Computed values

gas-phase dissociative electron attachment e⁻ + Ta(NEtMe)2 → Ta(NEtMe)⁻ + NEtMe / PBE0-D3(BJ)//ωB97X-D3(BJ) (remark: not checked against measurements) / thermochemical threshold energy at 0 K: 3.62 eV
a-In–Ga–Zn–O with cation ratio In:Ga:Zn = 1:2:1, Zn atom (neighbours O at 1.93, 1.97, 2.06 and 2.19 Å; H at 1.72 Å; nearest metal Ga at 2.93 Å; 1.72 Å from the defect) at interstitial H (charge 0; as H on metal; nearest metals Zn at 1.7 Å, Ga at 2.3 Å, Ga at 2.6 Å, Ga at 2.9 Å and Ga at 3.0 Å) / LAK on r2SCAN geometries (remark: a learned potential made the glass; the isotropic part lacks core polarization; this form is never the stable one in HSE06) / isotropic ⁶⁷Zn hyperfine coupling: -46.4 MHz / principal ⁶⁷Zn hyperfine value (smallest in size): -24.9 MHz / principal ⁶⁷Zn hyperfine value (middle in size): -50.4 MHz / principal ⁶⁷Zn hyperfine value (largest in size): -63.9 MHz
hydroxylated w-ZnO(0001) with 5.6 bridging OH nm⁻², tetrakis(dimethylamido)hafnium adsorbed, 1.08 nm² cell / r2SCAN+rVV10 (remark: not checked against measurements; includes a rearrangement of the surface; the polar slab has an unscreened field) / molecular adsorption energy (negative if bound): -3.54 eV
gaseous HfFCl3⁻, doublet, anion of: trichlorofluorohafnium / ωB97X-D3(BJ) / largest Cl-Hf-F angle: 144 degrees
O vacancy in a stack of orthorhombic Hf0.5Zr0.5O2 between TiN(111) electrodes, 1.4 Å from the electrode's outer plane at interface 2, at a site bonded to 2 Hf + 3 Ti, 6.3×10¹³ per cm² / DFT-HSE06 (remark: one site in one model; run without spin) / number of Bader electrons that the electrode gains from the defect: 0.72
amorphous InGaZnO4 (a-InGaZnO4), O atom (bonded to 1 Ga and 3 Zn; 3.18 Å from the defect) at interstitial H (charge +1; as a hydroxyl; nearest metals Ga at 2.3 Å, Zn at 2.6 Å, In at 2.8 Å, In at 2.9 Å and In at 3.0 Å) / DFT-r2SCAN (remark: such values missed their lab check; a learned potential made the glass; includes a lasting rearrangement of the glass) / quadrupole coupling C_Q of ¹⁷O: -1.90 MHz / field-gradient asymmetry η: 0.27
β-Si3N4 [P63/m], Sc on Si's site / DFT-HSE06 / distance from the Sc atom to its nearest neighbour, N (charge 0): 1.96 Å / displacement of the Sc atom from the lattice site (charge 0): 0.14 Å / distance from the Sc atom to its nearest neighbour, N (charge -1): 1.97 Å / displacement of the Sc atom from the lattice site (charge -1): 0.14 Å / distance from the Sc atom to its nearest neighbour, N (charge -3): 1.99 Å / displacement of the Sc atom from the lattice site (charge -3): 0.31 Å
an isolated pair of neutral Na and Rb atoms, lowest electronic state found, head-on collision, by centre-of-mass energy / scalar-relativistic CCSD(T) (remark: not checked against measurements) / distance of closest approach (at 1 eV): 2.268 Å / distance of closest approach (at 3 eV): 1.950 Å / distance of closest approach (at 10 eV): 1.600 Å / distance of closest approach (at 30 eV): 1.287 Å / distance of closest approach (at 100 eV): 0.942 Å / distance of closest approach (at 300 eV): 0.698 Å